Simulation summary

Na₂S₃ (sodium trisulfide) (C2)
functional: r2SCAN+rVV10
net spin moment: 0.00 Bohr magnetons per atom

Bi1 Cs1 O6 U1 (Imma)
functional: HSE
ΔEf: -2.10 eV/atom